According to r2SCAN meta-GGA, MgNiCu₂ (P4/mmm) has a plasma frequency of 5.62 eV, an RMS Fermi velocity of 8.11 ×10⁵ m/s, an electrical resistivity times electron MFP of 13.1 ×10⁻¹⁶ Ω m², a ħω_p,min of 4.34 eV, a largest intraband plasma frequency of 6.16 eV and a best-axis ρλ of 11.0 ×10⁻¹⁶ Ω m².
At the r2SCAN meta-GGA level, Y₆PN₂S₃ (C2/m) shows a plasma frequency of 3.31 eV, an RMS Fermi velocity of 5.29 ×10⁵ m/s, an electrical resistivity times electron MFP of 25.4 ×10⁻¹⁶ Ω m², a ħω_p,min of 3.02 eV, a largest intraband plasma frequency of 3.51 eV and a best-axis ρλ of 22.1 ×10⁻¹⁶ Ω m².
At the r2SCAN meta-GGA level, ordered Hf₀.₇₅Ti₀.₂₅Ir₃ (P4/mmm) shows a plasma frequency of 5.40 eV, an RMS Fermi velocity of 4.90 ×10⁵ m/s, an electrical resistivity times electron MFP of 9.10 ×10⁻¹⁶ Ω m², a ħω_p,min of 4.90 eV, a largest intraband plasma frequency of 5.64 eV and a best-axis ρλ of 8.46 ×10⁻¹⁶ Ω m².
According to r2SCAN meta-GGA, HfNi₄Al₃ (R3̄m) has a plasma frequency of 4.69 eV, an RMS Fermi velocity of 4.53 ×10⁵ m/s, an electrical resistivity times electron MFP of 10.8 ×10⁻¹⁶ Ω m², a ħω_p,min of 4.52 eV, a largest intraband plasma frequency of 4.77 eV and a best-axis ρλ of 10.5 ×10⁻¹⁶ Ω m².
According to r2SCAN meta-GGA, TiCrIr₂B₂ (P6̄2m) has a plasma frequency of 2.94 eV, an RMS Fermi velocity of 3.53 ×10⁵ m/s, an electrical resistivity times electron MFP of 23.0 ×10⁻¹⁶ Ω m², a ħω_p,min of 1.16 eV, a largest intraband plasma frequency of 4.81 eV and a best-axis ρλ of 9.47 ×10⁻¹⁶ Ω m².
At the r2SCAN meta-GGA level, cubic Laves phase PuAl₂ shows a plasma frequency of 4.20 eV, an RMS Fermi velocity of 4.59 ×10⁵ m/s, an electrical resistivity times electron MFP of 14.9 ×10⁻¹⁶ Ω m² and a degree of transport spin polarisation of -30 %.
According to r2SCAN+rVV10, Na3Pu2HfSe6 (C2/m) has a plasma frequency of 0.73 eV, an RMS Fermi velocity of 1.02 ×10⁵ m/s, an electrical resistivity times electron MFP of 108 ×10⁻¹⁶ Ω m², a ħω_p,min of 0.36 eV, a largest intraband plasma frequency of 1.00 eV and a best-axis ρλ of 56.0 ×10⁻¹⁶ Ω m².
According to r2SCAN meta-GGA, Pd₂Pt₃Cu₂ (C2/m) has a plasma frequency of 4.55 eV, an RMS Fermi velocity of 3.56 ×10⁵ m/s, an electrical resistivity times electron MFP of 9.87 ×10⁻¹⁶ Ω m², a ħω_p,min of 3.29 eV, a largest intraband plasma frequency of 6.19 eV and a best-axis ρλ of 5.72 ×10⁻¹⁶ Ω m².
At the r2SCAN meta-GGA level, Zr5Rh2Al4 (Pbam) shows a plasma frequency of 2.62 eV, an RMS Fermi velocity of 3.56 ×10⁵ m/s, an electrical resistivity times electron MFP of 27.6 ×10⁻¹⁶ Ω m², a ħω_p,min of 1.33 eV, a largest intraband plasma frequency of 3.81 eV and a best-axis ρλ of 14.3 ×10⁻¹⁶ Ω m².
According to r2SCAN+rVV10, La₃AuN (Cmcm) has a plasma frequency of 3.37 eV, an RMS Fermi velocity of 3.81 ×10⁵ m/s, an electrical resistivity times electron MFP of 17.7 ×10⁻¹⁶ Ω m², a ħω_p,min of 2.65 eV, a largest intraband plasma frequency of 3.68 eV and a best-axis ρλ of 14.6 ×10⁻¹⁶ Ω m².
According to r2SCAN meta-GGA, La₂MnRh₂ (Immm) has a plasma frequency of 2.90 eV, an RMS Fermi velocity of 3.13 ×10⁵ m/s, an electrical resistivity times electron MFP of 20.3 ×10⁻¹⁶ Ω m², a ħω_p,min of 2.49 eV, a largest intraband plasma frequency of 3.34 eV and a best-axis ρλ of 15.9 ×10⁻¹⁶ Ω m².
At the r2SCAN meta-GGA level, Pt₉Si₂Sb (P4/mmm) shows a plasma frequency of 2.71 eV, an RMS Fermi velocity of 2.90 ×10⁵ m/s, an electrical resistivity times electron MFP of 22.6 ×10⁻¹⁶ Ω m², a ħω_p,min of 2.18 eV, a largest intraband plasma frequency of 2.93 eV and a best-axis ρλ of 19.4 ×10⁻¹⁶ Ω m².